{"formula": "CdI2-type HfSe2", "case": "+0.75% shear strain between [11-20] and [0001]", "xc": "r2SCAN+rVV10", "minimum optical phonon frequency ω_min at the Γ point (imaginary modes negative) [cm-1]": 105.3}